First-principles data

## D8₈ Mn5Si3, 2p core orbital of silicon, reference: silicon, in space group 227
r²SCAN results
binding energy E_B (E_F = 0): 98.95 eV
core-level shift: 0.16 eV
initial-state component of the XPS chemical shift: 0.38 eV
final-state contribution to the CLS: -0.22 eV

## full-Heusler YPd2Sb, 3d core orbital of antimony, reference: antimony, in space group 166
r²SCAN results
binding energy E_B (E_F = 0): 528.18 eV
core-level shift: -0.02 eV
initial-state component of the XPS chemical shift: -0.17 eV
final-state contribution to the CLS: 0.15 eV

## HfTiN2 in P4/mmm, #123, 4f core orbital of hafnium, reference: hafnium, in space group 194
r²SCAN results
binding energy E_B (E_F = 0): 14.78 eV
core-level shift: 0.58 eV
initial-state component of the XPS chemical shift: 0.30 eV
final-state contribution to the CLS: 0.29 eV

## YbFe4Sb12 in Im-3, #204, 3d core orbital of antimony, reference: antimony, in space group 166
r²SCAN results
binding energy E_B (E_F = 0): 527.63 eV
core-level shift: -0.57 eV
initial-state component of the XPS chemical shift: -0.62 eV
final-state contribution to the CLS: 0.05 eV

## MnP-type palladium monosilicide, 3d core orbital of palladium, reference: palladium, in space group 225
r²SCAN results
binding energy E_B (E_F = 0): 337.61 eV
core-level shift: 2.53 eV
initial-state component of the XPS chemical shift: 1.90 eV
final-state contribution to the CLS: 0.63 eV

## Al7C3N3 in P63mc, #186, 2p core orbital of aluminum, reference: aluminium, in space group 225
r²SCAN results
binding energy E_B (E_F = 0): 73.34 eV
core-level shift: 0.64 eV
initial-state component of the XPS chemical shift: -0.46 eV
final-state contribution to the CLS: 1.10 eV

## La4FeBi2 in I4/mmm, Bi 4f core level, reference: bismuth, in space group 166
r²SCAN results
binding energy E_B (E_F = 0): 156.52 eV
core-level shift: -0.48 eV
initial-state component of the XPS chemical shift: -0.46 eV
final-state contribution to the CLS: -0.02 eV

## CrW3S8 in P-6m2, #187, 2p core orbital of sulfur, reference: 2H-TaS2, in space group 194
r²SCAN results
binding energy E_B (E_F = 0): 161.74 eV
core-level shift: 0.93 eV
initial-state component of the XPS chemical shift: 0.71 eV
final-state contribution to the CLS: 0.22 eV